Calculated properties

rev-vdW-DF2 gives ZrPdTe$_{2}$S$_{2}$ (P2/m, no. 10) (remark: doubtful: it includes the strain energy of another functional's geometry) a ΔE$_{f}$ of -0.68 eV atom⁻¹.

PBEsol predicts that InGaAlP$_{3}$ (Cm, no. 8) has a B$_{0}$ of 79 GPa.